First-principles data

crystal & symmetry & functional & result \\
\hline
Zr₆Fe₂Pd & No. 71 & r2SCAN & plasma frequency 1.91 eV; rms Fermi velocity 1.76 ×10⁵ m/s; resistivity times mean free path 25.7 ×10⁻¹⁶ Ω m²; lowest plasma frequency 1.76 eV; highest plasma frequency 2.13 eV; resistivity times mean free path along best axis 21.0 ×10⁻¹⁶ Ω m² \\
Mg₃Rh₂In & No. 65 & r2SCAN & formation energy -0.4 eV per atom \\
YCo₉Ge₄ & No. 140 & r2SCAN & nearest neighbours (Co–Co) 2.29 Å; nearest neighbours (Co–Ge) 2.33 Å; nearest neighbours (Y–Co) 3.21 Å \\
SrZr2N3 & Immm & r2SCAN & absorption of a small sphere in water (400 to 700 nm) 11 μm²/μm³; absorption of a small sphere in water (700 to 1350 nm) 12 μm²/μm³ \\